DFT results

HSE06 predicts that calcium hafnate [R3c, #161] has a computed bandgap energy of 6.40 eV.